Computed values

formula & system & functional & remark & activation energy relative to the separately adsorbed reactants [eV] \\
\hline
reaction Rh(acac)(cod)* + O* → Rh(cyclo[CH2CH2CHCHCH2CHCHCH])(acac)* + OH* on Rh(111) precovered with 7.6 O per nm² & 1.57 nm² cell, acac: acetylacetonate, cod: 1,5-cyclooctadiene & r²SCAN+rVV10//rev-vdW-DF2 & the same calculation in rev-vdW-DF2 missed its lab check on clean surfaces' barriers; the layer rearranges into a higher form than its reference, and a lower one may exist; the layer has a lower arrangement that the search missed; the search may have missed a lower arrangement of the layer; the slab's lower magnetic state isn't used & 1.95 \\